Formula; Space group; Functional; Result
monoclinic Al3ZnSr3; #12; r2SCAN; "interband ε2 (0.5 eV) 38; interband ε2 (0.75 eV) 27; interband ε2 (1 eV) 23; interband ε2 (1.25 eV) 23; interband ε2 (1.5 eV) 20; interband ε2 (2 eV) 16"
cubic Pd6Y2B; #225; r2SCAN; "interband ε2 (3 eV) 16; interband ε2 (5 eV) 8.5"
monoclinic ScAuCaSe3; #11; r2SCAN; "interband ε2 (0.5 eV) 1.8; interband ε2 (0.75 eV) 1.2; interband ε2 (1 eV) 1.9; interband ε2 (1.25 eV) 3.3; interband ε2 (1.5 eV) 2.8; interband ε2 (2 eV) 4.1"
hexagonal Al3Pd2RhHf3; #189; r2SCAN; "interband ε2 (3 eV) 13; interband ε2 (5 eV) 8.2"
hexagonal InAg2Ba; #194; r2SCAN; "interband ε2 (0.5 eV) 57; interband ε2 (0.75 eV) 43; interband ε2 (1 eV) 23; interband ε2 (1.25 eV) 12; interband ε2 (1.5 eV) 8.1; interband ε2 (2 eV) 12"
tetragonal SnBaSb2; #140; r²SCAN+rVV10; "interband ε2 (0.5 eV) 1.1; interband ε2 (0.75 eV) 1.4; interband ε2 (1 eV) 3.9; interband ε2 (1.25 eV) 6.1; interband ε2 (1.5 eV) 8.4; interband ε2 (2 eV) 19"
monoclinic Ag4Mg2Sr3; #12; r2SCAN; "interband ε2 (3 eV) 2.7; interband ε2 (5 eV) 2.8"
trigonal NiAcSbH; #156; r2SCAN; "interband ε2 (3 eV) 10; interband ε2 (5 eV) 8.2"
tetragonal Ga6ZnHf; #123; r2SCAN; "interband ε2 (0.5 eV) 149; interband ε2 (0.75 eV) 92; interband ε2 (1 eV) 106; interband ε2 (1.25 eV) 65; interband ε2 (1.5 eV) 58; interband ε2 (2 eV) 40"
orthorhombic TiZr5; #38; r2SCAN; "interband ε2 (3 eV) 15; interband ε2 (5 eV) 7.8"
hexagonal Co3ZrSi2; #191; r2SCAN; "interband ε2 (3 eV) 11; interband ε2 (5 eV) 7.4"
Ir3InGa2; P4/mmm; r2SCAN; "interband ε2 (3 eV) 12; interband ε2 (5 eV) 7.6"